Computed values

| Compound | Space group | Case | Functional | ∫(ρ↑ − ρ↓) dV over the atom's Voronoi cell [electrons] |
|---|---|---|---|---|
| diamond cubic Si | No. 227 | C_i center, charge -1, spin 1/2, about Cs symmetry, nucleus: Si with 4 Si at 2.37 to 2.44 Å, 3.36 Å from the atom with the most spin | r2SCAN on HSE06 geometries | 0.036 |